DFT results

hexagonal Co [P6_3/mmc], shear plane (11-20), shear direction [0001], remaining stresses zero | PBEsol (remark: this method missed its lab check; in PBEsol an instability sets in before the peak) | theoretical strength in shear τth (first local maximum of the Cauchy stress) 11.7 GPa | ratio of ideal shear strength to shear modulus 0.104